Q: What does r²SCAN+rVV10 give for the reaction B-N + H2S → B-SH + H-N of one molecule with one B-N bond in amorphous sp²-bonded BN (at one 1.48 Å bond picked for a low transition state and for a low product, with the attacked B bonded to 3 N, and the leaving N to 3 B at angles of 102° and 143° to the bond, with the molecule beside it, before it reacts) (remark: the glass is a bond-switching model)?
A: The Bader charge of the attacked B is 2.28 e, the Bader charge of the leaving N is -2.26 e, the Bader charge of the molecule's S is -0.03 e and the Bader charge of the transferred H is -0.01 e.

Q: What does r²SCAN+rVV10 give for the reaction B-N + CH3OH → B-OCH3 + H-N of one molecule with one B-N bond in SiBCN (amorphous, 8 at% H, model formula Si₂₈B₂₄N₅₄C₈H₁₀) (at one 1.51 Å bond picked as typical, with the attacked B bonded to 2 N and 1 C, and the leaving N to 1 B and 2 Si at angles of 124° and 140° to the bond, with the molecule beside it, before it reacts) (remark: the glass is a bond-switching model)?
A: The Bader charge of the attacked B is 2.16 e, the Bader charge of the leaving N is -2.26 e, the Bader charge of the molecule's O is -1.20 e and the Bader charge of the transferred H is 0.61 e.